DFT results

Task: estimate the r2SCAN result for a (0 0 1)-oriented In$_{24}$Al$_{7}$SbN$_{32}$ surface in P1, #1.
Answer: surface energy γ 1.4 J m⁻²

Task: estimate the r2SCAN result for a (2 3 0)-oriented silver thioarsenate surface in Pmn2$_{1}$, #31 (remark: perhaps lowered by a distortion).
Answer: surface energy γ 0.2 J m⁻²

Task: estimate the r2SCAN result for a (2 1 0)-oriented FeSi-type osmium monosilicide surface in P2$_{1}$3, #198.
Answer: surface energy γ 2.5 J m⁻²

Task: estimate the r2SCAN+rVV10 result for a (2 2 -1)-oriented Ag$_{8}$In$_{7}$ZrTe$_{8}$Se$_{8}$ surface in C2, #5.
Answer: surface energy γ 0.4 J m⁻²

Task: estimate the r2SCAN+rVV10 result for a (0 4 1)-oriented TiNb$_{2}$C surface in Cmmm, #65.
Answer: surface energy γ 2.8 J m⁻²

Task: estimate the r2SCAN result for a (10-10)-oriented Gd$_{3}$Rh$_{2}$Tl$_{3}$ surface in P-62m, #189.
Answer: surface energy γ 0.9 J m⁻²

Task: estimate the r2SCAN result for the (11-2) surface of FeMo17N36 in Cm.
Answer: surface energy γ 2.2 J m⁻²

Task: estimate the r2SCAN result for a (2 1 -1)-oriented Zr$_{5}$N$_{2}$ surface in C2/c, #15.
Answer: surface energy γ 2.0 J m⁻²

Task: estimate the r2SCAN result for a (30-31)-oriented Fe$_{3}$InSn$_{2}$ surface in P6/mmm, #191.
Answer: surface energy γ 1.2 J m⁻²

Q: What does r2SCAN give for a (0 1 0)-oriented HfV$_{47}$N$_{24}$ surface in Cm, #8?
A: The surface energy γ is 3.0 J m⁻².

Q: What does r2SCAN+rVV10 give for a (20-21)-oriented triazidoheptazine surface in P6$_{3}$/m, #176?
A: The surface energy γ is 0.2 J m⁻².

Task: estimate the r2SCAN result for the (100) surface of Cd2ZnSe3 in Imm2.
Answer: surface energy γ 0.4 J m⁻²